Computed values

compound  case  method  remark  result
freestanding (110)-oriented rutile TiO2 (P42/mnm) film 4 cation layers thick  2×1 periodicity, each surface with 1 × (3 O swapped for 2 N) per 38 Å² cell  r2SCAN+rVV10  not checked against measurements; the k-mesh can miss a band edge  ionisation energy (mean of both faces) 6.62 eV; mean of the top- and bottom-surface EAs 4.38 eV; calculated energy gap (counting any surface states) 2.2 eV
a free-standing (011) film of 8 cation layers cut from polar orthorhombic (Pca21) Hf0.5Zr0.5O2  polar axis c, Hf and Zr in alternate planes, with 1 × (O replaced by NH) on each face per 37 Å² cell  r2SCAN+rVV10  not checked against measurements; it may have no barrier to the lower form; sensitive to the arrangement of H; only metastable; the k-mesh can miss a band edge  ionization energy I at the face with positive polarization charge 5.08 eV; E_vac − E_VBM at the negative polar surface 6.21 eV; electron affinity χ of the positively poled surface 1.92 eV; electron affinity (EA) on the face with negative polarisation charge 3.05 eV; calculated energy gap (counting any surface states) 3.2 eV